Calculated properties

| Formula | Space group | Method | Energy of antiparallel relative to parallel spins in the random phase approximation [meV per magnetic atom] |
|---|---|---|---|
| MoGaLi2O4 | P2/c | the RPA on the spins' coupling (on r2SCAN+U's orbitals) | -902 |